## adsorbate-free Co (0001) facet, surface Co atom (bonded to 9 Co, and to O of the adsorbate; 0.1 Å above the adsorbate-free surface's top heavy atom) beside intact adsorbed H2O, coverage 1.19 per nm²
r2SCAN on r2SCAN+rVV10 geometries results
Co Bader charge (ground state): 0.15 e
final-state partial charge on Co from Bader analysis, including the charge of the core hole: 0.04 e
ground-state spin moment on the cobalt atom: 1.88 μB
m_spin at the Co site (core hole present): 0.57 μB

## bare (0001)-oriented Ru, band of the rock of CH3 bonded to N (mixed with the antisymmetric N-C stretch of CH3 bonded to N; the 3rd highest in wavenumber of 3 such; 2 modes per cell) at the reacting site after the step SiMe3* → SiMe2* + Me* (earlier: SiMe3(NMe2) dissociates at its bond to NMe2), 1.0 nm² cell
r2SCAN+rVV10 results
remark: such values missed their lab check in r2SCAN+rVV10; the product may have lower forms
ω_harm (lowest mode of the band): 1039 cm^-1
ν̃_harm of the band's highest-wavenumber component: 1067 cm^-1

## fluorinated monoclinic HfO2(-111), with 18.3 F per nm², surface Hf atom (bonded to 4 F and 4 O; 2.2 Å below the adsorbate-free surface's top heavy atom; one of 2 alike) beside reacted SF4 (split into F3S (with no bond to the surface) and F (on Hf)), coverage 0.76 per nm²
HSE06 ΔSCF on r2SCAN+rVV10 geometries results
remark: its lab check passed, but had no case like this; the surface is metastable, as it has a lower form; its calibration, in a metal, may not carry over; other products may be lower; less sure for a transition metal in a compound
BE(Hf 4f7/2) relative to E_vac of the surface prior to adsorption (single-line experimental calibration): 24.90 eV

## titanium aluminum nitride (Ti2AlN) (space group P6_3/mmc, hexagonal), magnesium diffusion via vacancies, on Al's site, paired with a vacancy of Al
PBEsol on r2SCAN geometries results
remark: not checked against measurements; activation energies built on it missed their lab check
migration barrier within the (001) plane: 0.78 eV
E_saddle,max (solute hops) − E_min (solute–vacancy pair): 0.72 eV

## cobalt silicide (CoSi2) (space group Fm-3m, cubic), Rh solute, rich limits set by the pure elements or spontaneous vacancies, ignoring other compounds
r2SCAN results
remark: not checked against measurements
equilibrium interstitial diffusion activation energy Q in the Co-rich limit, measured from its lowest-energy site: 2.64 eV
equilibrium interstitial diffusion activation energy Q in the Si-rich limit, measured from its lowest-energy site: 3.27 eV

## a Si vacancy near the interface of Al2O3 on Si(001), 8.6 Å into the Si from interface 2, the lower (001) face of Si against Al2O3, at a site bonded to 4 Si, Fermi level at the VBM of Si, against Si
HISS results
remark: one site in one model; not converged with the cell's size; not checked against measurements
formation energy of the -3 charge state: 8.59 eV

## amorphous In-Ga-Zn-O (In:Ga:Zn = 4:1:1), In atom (with a share of the trapped electrons; neighbours O at 2.15, 2.16, 2.21, 2.21 and 2.32 Å; nearest metal In at 2.96 Å; 2.12 Å from the defect) at an O vacancy (charge 0; the missing O was bonded to 4 In; nearest metals In at 1.8 Å, In at 2.1 Å, In at 2.2 Å, In at 2.8 Å and In at 3.5 Å)
HSE06 on r2SCAN geometries results
remark: such values missed their lab check, which had only other elements; a learned potential made the glass; includes a lasting rearrangement of the glass
¹¹⁵In NMR quadrupolar coupling parameter C_Q: -216 MHz
asymmetry parameter of the nuclear quadrupole interaction: 0.27

## Ta diffusion along the Σ9 (114)[1-10] symmetric tilt grain boundary in bcc Mo
RPBE results
remark: the same calculation in r2SCAN missed its lab check
excess energy of Ta on a substitutional site over the most favorable Ta configuration there: 0.00 eV
energy of the Ta_Mo–V_Mo pair relative to the most stable Ta state there: 1.45 eV
excess energy of interstitial or interstitialcy Ta over the most favorable Ta state there: 1.30 eV

## bond scission in SiClI2* yielding SiI2* + Cl* on Si-terminated HfSi(210) (axes chosen so that b < c < a)
harmonic transition-state theory on rev-vdW-DF2 results
remark: this method missed its lab check on barriers; only an estimate, as no saddle converged
log10 of the forward rate constant in s⁻¹ at 200 °C: 10.5
log10 of the forward rate constant in s⁻¹ at 300 °C: 10.9
log10 of the forward rate constant in s⁻¹ at 400 °C: 11.1
base-10 logarithm of the per-site reverse rate constant in s⁻¹ at 300 °C and unit coverages: 6.5

## O diffusion along the coincidence interface of Cu(111) with O-terminated α-quartz SiO2(0001), matched at 4:1 surface cells, rotated by 0°, SiO2 strained by 2.8% and 2.8%
PBEsol results
remark: the same calculation in r2SCAN missed its lab check; an idealized interface
activation enthalpy of diffusion in the [-101] direction, including any defect formation enthalpy: 1.13 eV

## hydroxylated α-Al2O3(0001), with 15.3 bridging OH per nm², surface Al atom (bonded to 5 O; 1.4 Å below the adsorbate-free surface's top heavy atom; one of 2 alike) beside reacted TaBr5 (turned into Br5HOTa (with OH from the slab, with no bond to the surface)), coverage 0.73 per nm²
PBEsol ΔSCF on r2SCAN+rVV10 geometries results
remark: its lab check passed, but had no case like this; other products may be lower
Al 2p3/2 chemical shift referenced to the substrate's own Al 2p3/2 line: 0.42 eV

## clean TiN(100) slab, surface Ti atom (bonded to 5 N and H, and to Si of the adsorbate; 0.1 Å below the adsorbate-free surface's top heavy atom) beside the adsorbed product of the step SiH3(NiPr2) → SiH3* + NiPr2*, coverage 0.86 per nm²
r2SCAN ΔSCF on r2SCAN+rVV10 geometries results
remark: its lab check passed, but had no case like this; the product may have lower forms
Ti 2p3/2 chemical shift referenced to the substrate's own Ti 2p3/2 line: 0.13 eV
ΔBE_initial(Ti 2p3/2) vs. substrate peak: 0.22 eV
final-state (screening) contribution to the Ti 2p3/2 binding energy shift from the substrate line: -0.09 eV

## a Ga vacancy near the interface of Al2O3 on GaN(0001), 0.8 Å into the GaN from interface 1, the Ga face, (0001), of GaN against Al2O3
TASK results
remark: one site in one model; a metastable level in HSE06; includes a wider rearrangement of the stack; the same calculation in HSE06 missed its lab check
defect transition level (-1/-2) above E_V of GaN: 1.37 eV

## HfSiO4 (space group I4_1/amd, tetragonal), nitrogen–aluminum complex (N_O–Al_Si), charge +1, spin 1/2, about C1 symmetry, nucleus: Hf with 7 O at 2.01 to 2.43 Å and 1 N at 2.15 Å, 2.15 Å from the atom with the most spin
r2SCAN on HSE06 geometries results
remark: this charge is never the stable one
net spin within the atom's Voronoi cell: -0.009 electrons

## hydroxylated (001) surface of anatase TiO2, bearing 4.7 terminal OH groups per square nanometre, reaction OH* + EtOH → OEt* + H2O (surface group's replacement), 1.28 nm² cell
HSE06-D3(BJ)//r2SCAN+rVV10 results
remark: not checked against measurements
activation energy from the adsorbed state: 0.57 eV
TS energy vs. separated reactants: -0.27 eV
ΔE‡_rev (adsorbed products): 0.19 eV
maximum uphill energy along the full pathway through desorption, from any state to any later one: 0.59 eV

## Si-O bond breaking by HF + H3O⁺ (aqueous, SiO_xN_y cluster model Si(OH)3-OSi(NH2)3), 3 further explicit waters, etchant at 1 mol/L, its parts already together, an alternative to the lowest path found, associative path
ωB97M-V/SMD//B3LYP-D4 results
remark: this method missed its lab check
Gibbs free energy of activation ΔG‡ at 25 °C for the greatest climb from the reactants or any previously reached minimum: 29.8 kJ/mol

## amorphous indium-zinc oxide (1:2 In:Zn), Zn atom (bonded to 4 O; 3.96 Å from the defect) at interstitial H (charge +1; as a hydroxyl; nearest metals In at 2.5 Å, In at 2.5 Å, In at 2.6 Å, In at 2.7 Å and In at 3.5 Å)
LAK on r2SCAN geometries results
remark: such values missed their lab check; a learned potential made the glass; includes a lasting rearrangement of the glass; the sign means little, as η is near 1
⁶⁷Zn C_Q: -20.7 MHz

## antipolar orthorhombic (Pbca) ZrO2 with Y on 6.25% of the cation sites and Cl on 3.12% of the anion sites, stress-free, one quasi-random Zr30Y2O62Cl2 cell
r2SCAN+rVV10 results
remark: not checked against measurements
shortest pseudocubic lattice parameter: 5.084 Å
intermediate pseudocubic lattice parameter: 5.126 Å
longest pseudocubic axis: 5.304 Å

## Pd2Si (space group P-62m), Mn on Pd's site, the lowest of the inequivalent sites
r2SCAN results
Bader charge on Mn: 0.95 e
atomic magnetic moment of manganese: 4.05 μB
V_rel: 1.6 Å3
minimum Mn-Si distance: 2.71 Å
minimum Mn-Pd distance: 2.75 Å

## Zr(NEtMe)4 adsorbed on fluorinated bixbyite Y2O3(111), with 3.1 bridging F per nm², coverage 0.52 per nm², intact
rev-vdW-DF2//r2SCAN+rVV10 results
remark: not checked against measurements
adsorption energy E_ads (negative = exothermic): -1.88 eV

## diffusion of the pair of substitutional Cl and a vacancy on Ni sites along the Σ7 (321)[-111] symmetric tilt grain boundary in CsCl-type NiAl
RPBE results
remark: not checked against measurements
point-defect segregation energy from bulk NiAl (negative if exothermic): -1.60 eV

## O vacancy near the interface of SiO2 on relaxed Si0.5Ge0.5(001), 3.1 Å into the amorphous SiO2 from interface 1, at a site bonded to 2 Si
r2SCAN results
remark: one site in one model; one charge is only metastable; the same calculation in HSE06 missed its lab check
defect transition level (+1/0) above E_V of Si0.5Ge0.5: -2.78 eV

## Au (space group Fm-3m), free-standing 0.71 nm thick (111) film, 3 atomic layers, with 6.8 H atoms/nm² adsorbed in an ordered layer on the top face
r2SCAN results
remark: this method missed its lab check on elements' work functions; the adsorbed layer is unstable against desorbing as molecules
(Φ_top + Φ_bottom)/2: 5.13 eV

## otherwise H-covered Si(110), gain peak (mostly the Si-H stretch of SiH bonded to three Si) in the infrared difference spectrum (after less before, reacting groups only, field normal to the surface, 20 cm-1 line width) of the step SiH2Cl2(g) → SiH2Cl* + Cl* (at two bonded surface atoms (bare Si and bare Si)), 1.3 nm² cell
r2SCAN+rVV10 results
remark: not checked against measurements; the product may have lower forms
IR intensity gain per cell, expressed as a single line of equal peak height: 6.8 km/mol